{"formula": "clean (100) facet of the cubic polymorph of TaN (distorted structure)", "case": "surface Ta atom (bonded to 5 N, and to Si of the adsorbate; 0.5 Å below the adsorbate-free surface's top heavy atom) beside intact adsorbed SiHCl3, surface coverage 0.65 nm⁻²", "xc": "RPBE ΔSCF on r2SCAN+rVV10 geometries", "remark": "its lab check passed, but had no case like this; the thin slab distorts; the surface is metastable, as it has a lower form; partly dissociated, with a bond stretched by over 18%; the slab is probably too thin, so it may be 0.4 eV off; at best metastable, as a reacted form is lower", "core-level Ta 4f7/2 binding-energy shift (relative to the substrate's own line) [eV]": -0.33}